Simulation summary

1. monoclinic HfO2 (space group P21/c), In on Hf's site next to N on O's site, charge +3, spin 1/2, on the O site with 3 Hf at a mean 2.08 Å, about C1 symmetry, nucleus: Hf with 6 O at 2.06 to 2.16 Å and 1 N at 2.43 Å, 2.43 Å from the atom with the most spin: DD-PBE0 on HSE06 geometries (remark: the isotropic part lacks core polarization) A_iso(¹⁷⁷Hf) -8.24 MHz, ¹⁷⁷Hf anisotropic hyperfine parameter b (A∥ = a + 2b) -0.77 MHz